DFT results

With r2SCAN meta-GGA, we obtain for an O atom (bonded to 2 In and 2 Zn; 3.35 Å from the defect) at interstitial H (charge -1; as H on metal; nearest metals Ga at 1.7 Å, In at 1.9 Å, Zn at 2.7 Å, In at 3.1 Å and Zn at 3.2 Å) in In-Ga-Zn oxide (amorphous, 1:1:2 metal atomic ratio) (remark: such values missed their lab check; a learned potential made the glass; usually not the lowest form at this charge) a C_Q(¹⁷O) of -1.81 MHz and a quadrupolar asymmetry parameter ηQ of 0.46.